Calculations on orthorhombic La4GeSbN (space group Cmcm) with r2SCAN+rVV10 yield an electrons per atom (filled shells, N 2p) of 3.8 and a band centre from the Fermi level (filled shells, N 2p) of -3.25 eV.
Calculations on Rb4HgBr6 (space group R-3c) with r2SCAN+rVV10 yield a nearest neighbours (Hg–Br) of 2.85 Å and a nearest neighbours (Rb–Br) of 3.35 Å.
Calculations on monoclinic K2TlBSe3 (space group P21/m) with r2SCAN+rVV10 yield an electrons per atom (filled shells, Se 4p) of 4.6 and a band centre from the valence band top (filled shells, Se 4p) of -1.75 eV.
With r²SCAN, we obtain for orthorhombic Ni5Pt7 (space group Pmm2) a log moment slope with log volume of 0.76 and a hydrostatic bulk modulus of 223 GPa.